| Compound | Space group | System | Theory | Remark | Result |
|---|---|---|---|---|---|
| zinc-blende ZnS(110) with one H2S per top-layer Zn, one third dissociated to SH + H | - | C atom (in C2H5Zn; bonded to 2 H, C and Zn) of the adsorbed product of the step S-H* + ZnEt2 → S-ZnEt* + C2H6, coverage = 0.82/nm2 | r2SCAN on r2SCAN+rVV10 geometries | the surface is metastable, as it has a lower form; the product may have lower forms | Q_Bader of C (ground state) -0.26 e; Bader atomic charge q(C) in the core-hole final state, hole charge counted -1.14 e; core-hole-induced increase in the adsorbate's Bader electron count (overestimates CT) 0.24 |
| Y atom dissolved interstitially in amorphous Si2N2O | - | in charge state +1, mean value across supercells | PBEsol on r2SCAN geometries | not checked against measurements; a learned potential made the glass; the guest binds to a flaw of the glass in some cells; a lower path may be missing; the glass settles at the lowest site, which raises the barrier | migration energy barrier to a distance of 10 Å, referenced to the lowest site 4.61 eV |
| gas-phase dissociative electron attachment e⁻ + MgCp2(OH2) → MgCp2⁻ + H2O | - | - | B2GP-PLYP-D3(BJ)//ωB97X-D3(BJ) | not checked against measurements | thermochemical reaction threshold ΔE(0 K) 0.56 eV |
| anatase TiO2 | I41/amd | Ni on Ti's site, net spin 2 μB at charge +2 and 1 μB at charge +1 | r2SCAN meta-GGA | the same atoms are lower as another defect; one charge would lose its carrier to a band | total mass-weighted distortion ΔQ (+2/+1) 2.11 amu^½ Å; maximum atomic displacement between charge states +2 and +1 0.21 angstrom |
| clean (110) facet of RuAl | - | ordered monolayer of the phosphonic acid C8H19O3P (R-PO(OH)2 → RPO3* + H2, R = octyl) | rev-vdW-DF2 | not checked against measurements; r2SCAN+rVV10's magnetism here may be an artefact; a small difference, which magnifies errors; at one density or more, the molecules pull a cation off the surface, and may etch it | incremental reaction energy per added molecule (3.19 → 3.99 nm⁻², negative if exothermic) 0.5 eV |
| Cl-adsorbed Au(100) (θ = 5.9 Cl/nm², initially adsorbate-free surface) | - | simulation cell with a 1.34 nm² cross-section parallel to the surface | rev-vdW-DF2//r2SCAN+rVV10 | r2SCAN+rVV10 missed its lab check on level shifts | WF 6.31 eV; ΔΦ relative to the unmodified surface 1.00 eV |
| pristine (0001) surface of hexagonal La2O3 | - | ordered monolayer of the sulfonic acid C12H26O3S (R-SO3H → RSO3* + H*, R = dodecyl, H* on a surface anion), 4.99 molecules/nm², 2 per cell | rev-vdW-DF2 | this kind of calculation missed its lab check; includes a rearrangement of the surface | adlayer thickness from the outermost atom of the uncoated surface to that of the adsorbates, disregarding hydrogen 14.3 angstrom |
| the reaction RuCp2* → Ru(cyclo[CCHCHCHCH])(Cp)* + H* on Ru(10-15) precovered with 11.8 H per nm² | - | 1.69 nm² cell | optB88-vdW//rev-vdW-DF2 | the same calculation in rev-vdW-DF2 missed its lab check on clean surfaces' barriers | transition-state energy referenced to the vapour-phase reactant -1.46 eV |
| 12.5 cat.% La-doped HfO2 in the m-phase (P21/c) with 3.12% of its O sites vacant for charge balance and the dopants progressively filling adjoining cation layers perpendicular to the b direction of the ferroelectric cell | - | Hf28La4O62 cell at its equilibrium lattice parameters | r2SCAN meta-GGA | not checked against measurements | calculated energy band gap (counting any defect levels) 3.91 eV |
| loss of the acetylacetonate ligand from Al(acac)(CH3)2* giving Al(CH3)2* + acac* on Ni(111) | - | acac: acetylacetonate | harmonic transition-state theory on r2SCAN+rVV10//rev-vdW-DF2 | the same calculation in rev-vdW-DF2 missed its lab check on barriers; DFT didn't follow the whole path | log10(k_rev/s⁻¹) at 300 °C, per site at unit coverages 12.8; log10 of the reaction probability per incident gas molecule at 300 °C 0.0 |
| Si-monolayer-covered Ge(001)-(2×1), H-terminated except at the reaction site | - | reaction Cl* + H* → HCl(g) (recombinative desorption) at the two atoms of one dimer (Si-Cl and Si-H), cell cross-section 2.56 nm² parallel to the surface | HSE06-D3(BJ)//r2SCAN+rVV10 with a ωB97M-V cluster correction | not checked against measurements | energy change of reaction, final state = separated products 3.10 eV |
| In2O3 in the amorphous phase | - | In atom (bonded to 6 O; 2.74 Å from the defect) at interstitial H (charge -1; as H on metal; nearest metals In at 1.9 Å, In at 2.7 Å, In at 2.9 Å, In at 3.1 Å and In at 3.2 Å) | r2SCAN meta-GGA | not checked against measurements; a learned potential made the glass; usually not the lowest form at this charge; without the cell's charged background, about 0.2 eV higher per unit of positive charge; with the core hole its sign may differ | ΔE_B(In 1s, initial state) with respect to the pristine-film In average 0.04 eV; initial-state chemical shift of the In 1s XPS binding energy from the same atom's defect-free value 0.11 eV |
| amorphous HfO2 surface carrying 6.7 × 10¹⁴ OH/cm² | - | band of the bend of OH bonded to two Hf (the 3rd highest in wavenumber of 6 such; 3 modes per cell), cell covering 1.2 square nanometres | r2SCAN+rVV10 | such values missed their lab check in r2SCAN+rVV10; one small patch, and a learned potential made the glass | minimum harmonic wavenumber among the band's modes 783 cm⁻¹; harmonic wave number of the uppermost mode in the band 825 cm⁻¹; harmonic frequency ω seen with the IR field perpendicular to the surface plane 796 cm⁻¹; ω_harm (E ∥ surface) 801 cm⁻¹ |
| substitutional Mo replacing one Ti atom at a depth of 2.2 Å beneath the TiN(100) surface | - | - | rev-vdW-DF2 | - | d_min(Mo–Ti) 2.88 angstrom |
| bare W(110) | - | C atom (bonded to H and 2 C, and to W of the surface; C-C 1.44 to 1.47 Å, C-surface W 2.19 Å; one of 2 alike) of intact adsorbed benzaldehyde, coverage 0.88 per nm² | r2SCAN on r2SCAN+rVV10 geometries | - | Q_Bader of C (ground state) -0.14 e; Bader atomic charge q(C) in the core-hole final state, hole charge counted -1.26 e; core-hole-induced increase in the adsorbate's Bader electron count (overestimates CT) 0.86 |
| trigonal V2N (divanadium nitride) | No. 162 | In dissolved, chemical-potential range limited by precipitation of the pure elements or by vacancies forming spontaneously, without other compounds as competing phases | r2SCAN meta-GGA | not checked against measurements | activation energy for interstitial diffusion at equilibrium under V-rich conditions, referenced to the most stable site 5.73 eV; activation energy for interstitial diffusion at equilibrium under N-rich conditions, referenced to the most stable site 7.37 eV |